DFT results

At the DFT (r2SCAN) level, carbon trapped by the nitrogen vacancy in TiAlN<sub>2</sub> [I4<sub>1</sub>/amd] (C next to 3 Al and 3 Ti) shows a d<sub>min</sub>(C-Al) of 2.01 Å, a d<sub>min</sub>(C-Ti) of 2.05 Å and a distance from C to the nearest ideal N lattice site (vacant) of 0.04 Å.